First-principles data

compound & method & most stable charge with Fermi level in mid gap [e] \\
\hline
N on S's site beside N on S's site in the same plane in free-standing monolayer 2H-MoS2 & r²SCAN+rVV10 & 0.00 \\